First-principles data

isolated neutral Be–Kr diatomic system, lowest state found, E(AB) − E(A) − E(B)
functional: scalar-relativistic PBE0
remark: not checked against measurements
pair potential V(r) at r = 2.4 Å: 0.656 eV
pair potential V(r) at r = 2.6 Å: 0.407 eV
pair potential V(r) at r = 2.8 Å: 0.244 eV
pair potential V(r) at r = 3 Å: 0.140 eV
pair potential V(r) at r = 3.25 Å: 0.064 eV
pair potential V(r) at r = 3.5 Å: 0.025 eV

isolated neutral Cr–Sn diatomic system, lowest state found, E(AB) − E(A) − E(B)
functional: scalar-relativistic ωB97M-V
remark: not checked against measurements
pair potential V(r) at r = 1.3 Å: 47.00 eV
pair potential V(r) at r = 1.4 Å: 30.68 eV
pair potential V(r) at r = 1.5 Å: 20.02 eV
pair potential V(r) at r = 1.6 Å: 12.91 eV
pair potential V(r) at r = 1.8 Å: 5.012 eV
pair potential V(r) at r = 2 Å: 1.455 eV

isolated neutral S–Tc diatomic system, lowest state found, E(AB) − E(A) − E(B)
functional: scalar-relativistic Hartree-Fock
remark: not checked against measurements
pair potential V(r) at r = 0.25 Å: 7510.3 eV
pair potential V(r) at r = 0.3 Å: 4944.6 eV
pair potential V(r) at r = 0.35 Å: 3450.2 eV
pair potential V(r) at r = 0.4 Å: 2439.8 eV
pair potential V(r) at r = 0.45 Å: 1737.1 eV
pair potential V(r) at r = 0.5 Å: 1271.1 eV

an isolated pair of neutral Kr and Nb atoms, lowest electronic state found, relative to the separate atoms
functional: scalar-relativistic ωB97M-V
remark: not checked against measurements
pair potential V(r) at r = 1.3 Å: 60.00 eV
pair potential V(r) at r = 1.4 Å: 40.78 eV
pair potential V(r) at r = 1.5 Å: 27.84 eV
pair potential V(r) at r = 1.6 Å: 19.05 eV
pair potential V(r) at r = 1.8 Å: 8.924 eV
pair potential V(r) at r = 2 Å: 3.944 eV

isolated neutral Lu–Tl diatomic system, lowest state found, E(AB) − E(A) − E(B)
functional: scalar-relativistic MP2
remark: not checked against measurements; lacks spin-orbit coupling, which matters here
pair potential V(r) at r = 1.2 Å: 131.3 eV
pair potential V(r) at r = 1.3 Å: 86.98 eV
pair potential V(r) at r = 1.4 Å: 58.24 eV
pair potential V(r) at r = 1.5 Å: 39.04 eV
pair potential V(r) at r = 1.6 Å: 26.22 eV
pair potential V(r) at r = 1.8 Å: 11.61 eV

isolated neutral Co–I diatomic system, lowest state found, E(AB) − E(A) − E(B)
functional: scalar-relativistic CCSD(T)
remark: not checked against measurements
pair potential V(r) at r = 0.9 Å: 258.2 eV
pair potential V(r) at r = 1 Å: 158.9 eV
pair potential V(r) at r = 1.1 Å: 99.07 eV
pair potential V(r) at r = 1.2 Å: 63.98 eV
pair potential V(r) at r = 1.3 Å: 41.10 eV
pair potential V(r) at r = 1.4 Å: 25.83 eV

isolated neutral Na–W diatomic system, lowest state found, E(AB) − E(A) − E(B)
functional: scalar-relativistic Hartree-Fock
remark: not checked against measurements
pair potential V(r) at r = 0.6 Å: 647.5 eV
pair potential V(r) at r = 0.7 Å: 372.0 eV
pair potential V(r) at r = 0.8 Å: 228.0 eV

isolated neutral Be–Ba diatomic system, lowest state found, E(AB) − E(A) − E(B)
functional: scalar-relativistic CCSD(T)
remark: not checked against measurements
pair potential V(r) at r = 1 Å: 60.68 eV
pair potential V(r) at r = 1.1 Å: 42.41 eV
pair potential V(r) at r = 1.2 Å: 29.58 eV
pair potential V(r) at r = 2.2 Å: 1.767 eV
pair potential V(r) at r = 2.4 Å: 1.229 eV
pair potential V(r) at r = 2.6 Å: 0.787 eV